{"formula": "Nb4SbSe8", "sg": "F-43m", "case": "(001) surface, 15.8 Å film", "xc": "vdW-DF2", "D(E) averaged from about 0.2 eV below to about 0.2 eV above E_F [states/eV per atom]": 0.489}
{"formula": "Sc2MoCr", "sg": "P4mm", "case": "neutral Mo vacancy, 32-atom cell", "xc": "r2SCAN meta-GGA", "average outward displacement of the defect's nearest neighbors [angstrom]": -0.013, "greatest distance moved by any host atom [angstrom]": 0.168}
{"formula": "Ca2CdO3", "sg": "Immm", "case": "(001) surface, 5.0 Å film", "xc": "r2SCAN meta-GGA", "E_vac − E_CBM [eV]": 1.88}
{"formula": "orthorhombic Co₆Zn₂CdSi₃", "sg": "Cmmm", "xc": "HSE12", "D(E) averaged from about 0.4 eV below to about 0.4 eV above E_F [states/eV per atom]": 0.265, "Co₂ZnSi–Co₂CdSi mixing energy (P4/mmm endmembers as reference) [meV/atom]": 23.81}
{"formula": "hexagonal Na₃Ca₃InP₄", "sg": "P6₃mc", "case": "Sr incorporated on the Na sublattice (SrNa), 1 out of 12", "xc": "PET-OMAD-S (machine-learned potential)", "ΔE_sub [eV]": -0.87}
{"formula": "tetragonal Ba₄SnP", "sg": "P4/mmm", "case": "(101)-oriented surface, d_slab = 18.2 Å", "xc": "HSE06 hybrid DFT", "workfunction [eV]": 1.69}
{"formula": "monoclinic Ba₂Mg₂BiAsH₂", "sg": "P2₁/m", "xc": "DFT (PBEsol)", "bulk modulus B_0 [GPa]": 34}
{"formula": "orthorhombic CsKMoOF₅", "sg": "Imm2", "xc": "HSE06 hybrid DFT", "average distance between K and its 12 nearest neighbours [angstrom]": 3.254}
{"formula": "La4Pt2Pd6Al7Ni", "sg": "P-42m", "case": "far pair", "xc": "PET-MAD-S 1.6 (machine-learned potential)", "pair interaction energy (negative = attractive) [eV]": 0.011}
{"formula": "Hf2Zr3C2N3", "sg": "Cm", "case": "neutral N vacancy (site 3 of 3), 30-atom cell", "xc": "HSE06 hybrid DFT", "D(E) averaged from about 0.4 eV below to about 0.4 eV above E_F [states/eV per atom]": 0.183}
{"formula": "tetragonal CoPt₂Al", "sg": "P4/mmm", "case": "neutral Al on the Pt site (AlPt), simulation box of 32 atoms", "xc": "DFT-LDA", "D(E) averaged from about 0.4 eV below to about 0.4 eV above E_F [states/eV per atom]": 1.080, "degree of spin polarisation around E_F [%]": -49.78, "total spin moment m_s of the cell [μB]": 10.09, "largest atomic spin magnetic moment [μB]": 1.076}
{"formula": "tetragonal Ba₂RuRhGe₂", "sg": "P-4m2", "case": "neutral Rh vacancy (VRh), simulation box of 24 atoms", "xc": "DFT (PBEsol)", "D(E) averaged from about 0.4 eV below to about 0.4 eV above E_F [states/eV per atom]": 0.669}
{"formula": "tetragonal Ba₂Au₃Ga₄Ge", "sg": "P-4m2", "case": "neutral Au vacancy (VAu) (4-fold site), simulation box of 30 atoms", "xc": "vdW-DF-cx", "D(E) averaged from about 0.4 eV below to about 0.4 eV above E_F [states/eV per atom]": 0.464}
{"formula": "tetragonal RuCoCu₂", "sg": "P4/mmm", "case": "(110)-oriented surface, d_slab = 7.1 Å", "xc": "r2SCAN meta-GGA", "remark": "doubtful", "surface energy σ [J m⁻²]": 2.01}
{"formula": "orthorhombic ScZr₄In", "sg": "Cmmm", "case": "(010)-oriented surface, d_slab = 14.1 Å", "xc": "r²SCAN+SOC", "remark": "doubtful: it includes the strain energy of another functional's geometry", "surface energy σ [J m⁻²]": 1.99}
{"formula": "SrRhAs", "sg": "P213", "case": "(001) surface, 13.0 Å film", "xc": "mBEEF", "D(E) averaged from about 0.2 eV below to about 0.2 eV above E_F [states/eV per atom]": 0.485}